Computed values

r2SCAN ΔSCF on HSE06 geometries gives an Al atom (bonded to 4 O at 1.68 to 1.77 Å; 3.4 Å from the defect's centre; 1.5 Å into the amorphous Al2O3 from the interface) at In on Al's site (charge 0; 0.9 Å into the amorphous Al2O3 from the interface) in a stack of a-Al2O3 on a-InGaZn4O7 (remark: atoms' shifts narrowly missed their lab check; one small model of the interface; the frozen core made Al's shifts 12% off in test molecules) a ΔBE(Al 2p) vs. the interior mean of defect-free amorphous Al2O3 of -1.33 eV.

PBEsol ΔSCF on HSE06 geometries predicts that an Al atom (bonded to 5 O at 1.76 to 2.08 Å; 3.6 Å from the defect's centre; 4.5 Å into the amorphous Al2O3 from the interface) at an O vacancy (charge +2; 3.5 Å into the amorphous Al2O3 from the interface) in a stack of (001)Ge/Al2O3 structure (remark: atoms' shifts narrowly missed their lab check; one small model of the interface; includes a wider rearrangement of the stack; the frozen core made Al's shifts 12% off in test molecules) has a ΔBE(Al 2p) vs. the interior mean of defect-free amorphous Al2O3 of 1.02 eV, an Al 2p core-level shift in the initial-state approximation, relative to the average for atoms inside the amorphous Al2O3 in the absence of the defect of 1.09 eV and a total minus initial-state Al 2p BE shift, both measured from the mean line inside the amorphous Al2O3 with the defect absent of -0.07 eV.

r2SCAN ΔSCF gives Al on Y's site next to F on O's site in cubic Y2O3 (Ia-3) (charge +1, on the Y site with 6 O at 2.25 to 2.33 Å, atom: Al with 4 O at 1.82 to 1.88 Å, part of the defect) (remark: such values missed their lab check, which had only other elements) an Al 2p core-level shift with respect to Al_Y in the 0 charge state of 0.18 eV, an initial-state contribution to the Al 2p core-level shift relative to substitutional Al on the Y site in charge state 0 of 0.16 eV and a final-state relaxation contribution to the Al 2p BE shift (reference: Al on the Y sublattice at charge 0) of 0.02 eV.

PBEsol ΔSCF on r2SCAN geometries gives an antimony–aluminum defect pair (Sb_Ge–Al_Ge) in argutite (germania) (charge 0, atom: Al with 6 O at 1.85 to 1.92 Å, part of the defect) (remark: such values missed their lab check, which had only other elements) an Al 2p core-level shift with respect to Al_Ge in the -1 charge state of 0.38 eV.